Calculated properties

- O3 Si1 Zn1 (space group Cmme, no. 67), element: Zn, temperature: 1200, vacancies: 2: PET-MAD, by classical dynamics log10 of Zn's ionic conductivity (or its upper limit) at 1200 K with 2% of its sites empty, in dynamics under a universal potential -1.78 S/cm, activation energy of Zn's diffusion with 2% of its sites empty, in dynamics under a universal potential 0.39 eV